DD-PBE0 on HSE06 geometries predicts that the germanium-vacancy pair (Ge_La–V_La) in A-type La2O3 (charge -1, spin 1/2, about C1 symmetry, nucleus: La with 7 O at 2.28 to 2.88 Å, 2.88 Å from the atom with the most spin) (remark: this charge is never the stable one; the isotropic part lacks core polarization) has an isotropic HFCC for lanthanum-139 of -12.9 MHz and an anisotropic HF constant b of ¹³⁹La (defined by A∥ = a + 2b) of 0.65 MHz. PBEsol on HSE06 geometries gives the lanthanum-tantalum pair (La_Hf–Ta_Hf) in ferroelectric orthorhombic HfO2 (charge -3, spin 1/2, about C1 symmetry, nucleus: La with 8 O at 2.23 to 2.57 Å, part of the defect, 3.59 Å from the atom with the most spin) (remark: hardly checked against measurements for such a metal; the electron may be partly the host's own; the isotropic part lacks core polarization) an isotropic HFCC for lanthanum-139 of 0.70 MHz and an anisotropic HF constant b of ¹³⁹La (defined by A∥ = a + 2b) of 0.74 MHz.